Calculations on Pt(111) with adsorbed CHCCHCHCHO with detailed balance with unit sticking on optB88-vdW//rev-vdW-DF2 (remark: the same calculation in rev-vdW-DF2 missed its lab check on binding energies) yield a common logarithm of the desorption rate coefficient k_des in s⁻¹ at 200 °C of -11.7, a common logarithm of the desorption rate coefficient k_des in s⁻¹ at 300 °C of -6.1 and a common logarithm of the desorption rate coefficient k_des in s⁻¹ at 400 °C of -2.2. Calculations on an O atom (bonded to 2 Ga and 1 Zn; 2.88 Å from the defect) at an O vacancy with one H 2.5 Å away (charge -1; as H on metal; the missing O was bonded to 4 In; the metals nearest to the vacant site are In at 1.9 Å, In at 2.0 Å, In at 2.5 Å, In at 2.7 Å and Ga at 3.6 Å) in reduced-density amorphous InGaZnO4 (ρ = 5.53 g cm⁻³) with HSE06 on r2SCAN geometries (remark: such values missed their lab check; a learned potential made the glass; metals trap two of the electrons, and in HSE06 such forms are almost never as stable as charge +1; includes a lasting rearrangement of the glass) yield an oxygen-17 quadrupolar coupling C_Q of 5.99 MHz. Calculations on C2H5 on the (110) surface of molybdenum precovered with 4.5 N(CH3)2 species per nm² (supercell area of 1.12 nm²) with rev-vdW-DF2 (remark: the layer rearranges into a higher form than its reference, and a lower one may exist) yield a nearest-neighbour C_ads–Mo_surf distance of 2.23 Å, a nearest-neighbour H_ads–Mo_surf distance of 2.11 Å, a d_max(C-H) within the adsorbate of 1.15 Å and a d(C–C) in the adsorbate of 1.52 Å. With HSE, we obtain for Pb-site vanadium in lead zirconate (PbZrO3) (Pbam) (on the 4h site with 8 O neighbours at a mean 2.73 Å, elemental reservoirs) (remark: a hybrid suits this metal reservoir poorly; not checked against measurements) a formation energy for EF in the middle of the band gap of -2.14 eV, a preferred defect charge q with the electron chemical potential at mid-gap of 1 e, a formation energy at the VBM for charge state +3 of -7.86 eV, a formation energy at the VBM for charge state +1 of -4.10 eV, a formation energy at the VBM for charge state 0 of -1.55 eV and a formation energy at the VBM for charge state -2 of 5.54 eV. With ωB97X-D3(BJ), we obtain for the reactant complex of the gas-phase abstraction Ga(CH3)3 + Br → Ga(CH2)(CH3)2 + HBr (doublet) an entropy difference ΔS vs. free reactants (298 K, 1 bar) of -97.5 J/(mol K), a length of the additional Ga-Br bond between the two reactants of 2.33 Å, a Mayer bond order for the additional inter-reactant Ga-Br bond of 0.96, a Σq_Hirshfeld (atoms of reactant 1) of 0.28 e and a net spin population on the first reactant fragment of 0.96. With r2SCAN+rVV10, we obtain for an isolated Au adatom on Ru(0001) under 1.5% biaxial compressive strain (remark: the program warned about an electronic state) a nearest Ru neighbor distance in the transition-state geometry of the most favorable hop of 2.61 Å, a perpendicular height at the transition state for the most favourable hop, referenced to the clean surface's highest atom of 2.21 Å, a net Bader charge at the saddle point of the lowest-energy hopping path of -0.25 e and a magnitude of the adatom's Hirshfeld spin moment at the transition state of the lowest-barrier hop of 0.00 μ_B. Calculations on a suspended (110)-oriented film, 0.49 nm in thickness, of nickel (Ni) (Fm-3m) (4-layer slab) with RPBE on rescaled PBEsol geometries yield a Fermi-level DOS per atom of 1.98 states/(eV atom). Calculations on Re substituting for Ru in amorphous Ru80P20 (site average) with RPBE on r2SCAN geometries (remark: not checked against measurements; a learned potential made the glass) yield a substitution energy with bulk Re and bulk Ru as reference states of -0.11 eV. With r2SCAN+rVV10, we obtain for a C atom (in a molecule with no bond to the surface; bonded to 3 H and C; one of 4 alike) of intact adsorbed SiH3(NiPr2) on adsorbate-free Ir(111) (adsorbed at a surface density of 0.98 × 10¹⁴ per cm²) (remark: at best metastable, as a reacted form is lower) a distance from C to its nearest bonded H neighbour of 1.09 Å, a longest C–H bond length of 1.10 Å, a bonded C–C distance of 1.53 Å and a height relative to the topmost heavy atom of the surface before adsorption of 3.5 Å. With HSE06 + one-dimensional multiphonon theory, we obtain for Hf-site Nb paired with Hf-site Si (NbHf–SiHf) in m-hafnium oxide (total spin moment of 0 μB in the +1 charge state and 1 μB in the 0 charge state) (remark: other routes probably dominate; such values missed their lab check badly, and real capture can be far faster) a direct MPE electron capture cross section at room temperature (initial charge +1) of 3.6e-15 cm², a direct MPE electron capture cross section at 150 K (initial charge +1) of 4.8e-15 cm², a direct MPE electron capture cross section at 450 K (initial charge +1) of 4e-15 cm², a nonradiative electron capture coefficient at room temperature, direct multiphonon emission, for a center initially in charge state +1 of 3.4e-08 cm³/s and a thermal activation energy of σn near 300 K, electron capture at q = +1 of 0.00 eV. With r²SCAN, we obtain for an O atom (bonded to 3 Ga and 1 Zn; to 3 Ga without the defect; 2.62 Å from the defect) at interstitial H (charge -1; as H on metal; nearest metals Ga at 1.6 Å, Zn at 2.7 Å, Ga at 3.1 Å, Ga at 3.2 Å and Zn at 3.3 Å) in In-Ga-Zn oxide (amorphous, 1:4:1 metal atomic ratio) (remark: not checked against measurements; a learned potential made the glass; usually not the lowest form at this charge; without the cell's charged background, about 0.2 eV higher per unit of positive charge; with the core hole its sign may differ) an initial-state O 1s core-level shift (CLS) from the mean O binding energy in the defect-free film of -0.48 eV and a defect-induced initial-state shift in the O 1s binding energy of the same atom of -0.61 eV. Calculations on Si-site C (CSi) in beta-silicon nitride (total spin moment of 1 μB in the +1 charge state and 0 μB in the 0 charge state) with HISS (remark: other motions may carry the capture; one vibration describes it poorly; from an extrapolated curve; such barriers missed their lab check, and real ones can be far lower) yield a Marcus-theory energy barrier to electron capture, initial charge +1 of 2.38 eV.